DFT results

Q: What does mBJ give for monoclinic Mg5HgO6 (space group #10)?
A: The orientationally averaged effective hole mass (harmonic average) is 1.425 m_0.

Task: estimate the PBEsol result for orthorhombic Li3ClI2 (space group #44) (+0.75% biaxial strain in the (001) plane).
Answer: frequency of the lowest Γ-point optical mode (negative values denote imaginary frequencies) 42.90 1/cm, orientationally averaged electronic relative permittivity εr,∞ 3.135 and directionally averaged long-wavelength refractive index 1.771